| crystal | system | method | remark | out-of-plane polar cation-anion offset in cation plane 1 [Å] | out-of-plane polar cation-anion offset in cation plane 2 [Å] | out-of-plane polar cation-anion offset in cation plane 3 [Å] | out-of-plane polar cation-anion offset in cation plane 4 [Å] | out-of-plane polar cation-anion offset in cation plane 5 [Å] | out-of-plane polar cation-anion offset in cation plane 6 [Å] |
|---|---|---|---|---|---|---|---|---|---|
| (0001)-oriented wurtzite Al0.67Sc0.33N between shorted (111)-oriented platinum electrodes | 8 cation planes thick, ordered alloy with zigzag chains of the rarer cation, fcc Pt strained to fit the film, abrupt single-domain model, polarized from bottom to top, with one added N atom in the layer of cation plane 7 from the bottom, one per 55 Å², neutral cell, planes counted from the interface that the polarization points away from | r2SCAN+rVV10 | not checked against measurements | 0.45 | 0.52 | 0.52 | 0.52 | 0.51 | 0.51 |